1. H-passivated Si(111), neutral N atom on Si's site, in-plane supercell area 1.15 nm²: rev-vdW-DF2//r2SCAN+rVV10 (remark: r2SCAN+rVV10 missed its lab check) 8th-to-top-layer segregation energy including loss of the site's H as ½ H$_{2}$(g), negative if favoured -1.09 eV